Calculated properties

Compound & Symmetry & Functional & Mean Bader basin volume (Ba) [Å³] & Mean Bader basin volume (Pt) [Å³] & Mean Bader basin volume (Au) [Å³] & Mean Bader basin volume (Sn) [Å³] \\
\hline
Ba2Pt3AuSn4 & P-4m2 & r²SCAN & 25.7 & 27.5 & 25.6 & 21.9 \\